Simulation summary

Formula & System & Functional & Remark & log10 of the forward rate constant in s⁻¹ at 200 °C & log10 of the forward rate constant in s⁻¹ at 300 °C & log10 of the forward rate constant in s⁻¹ at 400 °C & log10 of the backward rate constant in site⁻¹ s⁻¹ at 300 °C and unit coverages \\
\hline
*HfH(NH$_{2}$)F → *HfH(NH$_{2}$) + *F on the Hf/N-terminated HfN(100) facet & - & harmonic transition-state theory on optB88-vdW//rev-vdW-DF2 & the same calculation in rev-vdW-DF2 missed its lab check on barriers & 2.1 & 4.0 & 5.3 & 5.9 \\
elementary step CH$_{3}$CH$_{2}$OH* ⟶ CH$_{3}$CH$_{2}$O* + H* on an Ir(111) surface precovered with hexafluoroacetylacetonate at 1.9 nm⁻² & 1.61 nm² cell, hfac: hexafluoroacetylacetonate & harmonic transition-state theory on rev-vdW-DF2 & this method missed its lab check on clean surfaces' barriers & 4.1 & 5.7 & 6.8 & 9.4 \\